| compound | functional | remark | energy relative to the crystalline oxide, normalised per cation [eV] |
|---|---|---|---|
| amorphous SiO$_{2}$/HfO$_{2}$ stack with an oxide layer whose cations are 75% tellurium and 25% molybdenum | DFT (r2SCAN) | a learned potential made the glass | -0.279 |